Simulation summary

- InGa5AlSb7 (space group Cm), neutral Sb vacancy (site 5 of 7), 42-atom cell, from the pure elements: PBEsol (remark: doubtful: it relaxed to a cell whose proportions differ from the given one's by over 8%) formation energy 1.56 eV
- KAsSe2 (space group Cc), Cl_Se center (site 2 of 4), substituted fraction x = 1/16: mBEEF (remark: doubtful: it includes the strain energy of another functional's geometry) substitution energy -0.15 eV
- Ca4IrPt (space group C2/c): SevenNet-l3i5 (machine-learned potential) lowest optical phonon at the zone centre (negative if imaginary) 45.90 cm⁻¹
- Tl2ReBr6 (space group C2/m): HSE06 (remark: not the ground state) hole mass (harmonic mean over directions) 1.308 m_e, largest spin moment on one atom 2.221 μB
- RbBiF6 (space group R-3), (11-20) surface, 15.7 Å film: SevenNet-l3i5 (machine-learned potential) surface energy 0.05 J/m²
- Sn4PtS9Se (space group Cm), sheet, 2-layer: r²SCAN+D3(BJ)+SOC (remark: doubtful) ionization energy 6.78 eV
- CrRh2Sn (space group I4/mmm), neutral Rh-on-Sn antisite, 32-atom cell: AM05 spin polarisation near the Fermi level -6.10 %, net spin moment of the cell 2.21 μB, largest spin moment on one atom 2.863 μB
- Ti3IrCo2 (space group P-3m1), (10-10) slab, 3.7 Å thin film: vdW-DF-cx magnetic moment 0.00 μB per atom
- CaPtAl (space group Pbcm), (010) slab, 3.8 Å thin film: BEEF-vdW (remark: doubtful) work function 3.55 eV
- Ba2TaRuO6 (space group P4/mmm), V_O^{0} center (next to 1 Ru and 1 Ta), pure-element reservoirs, 30-atom supercell: HSE06 (remark: doubtful: it includes the strain energy of another functional's geometry) formation energy 4.36 eV
- MgGa2Te4 (space group R-3m), Te_Mg^{0} center, pure-element reservoirs, 28-atom supercell: SCAN+rVV10 (remark: doubtful: it includes the strain energy of another functional's geometry) formation energy 3.11 eV
- Nb5W3 (space group P4/mmm), (110) slab, 11.4 Å thin film: MS-B86bl density of states within about 0.2 eV of the Fermi level 0.948 states/eV per atom
- tungsten ditelluride (WTe2) (space group P-6m2), sheet, 3-layer: TASK electron affinity 3.39 eV
- CuCo2As2O8 (space group P-1), (001) slab, 6.2 Å thin film: r2SCAN surface energy 0.39 J/m²
- ordered inverse spinel magnesium orthotitanate, Te_Ti center, substituted fraction x = 1/4: HSE12 calculated widest gap near the Fermi level 3.277 eV, calculated gap between filled and empty levels 3.277 eV
- Pb2CoTeO6 (space group C2/m), Ga_Co center, substituted fraction x = 1/4: r²SCAN+rVV10 (remark: doubtful: the moment doesn't fit the electron count, so bands are partly filled on this k-mesh) calculated widest gap near the Fermi level 0.476 eV, calculated gap between filled and empty levels 0.000 eV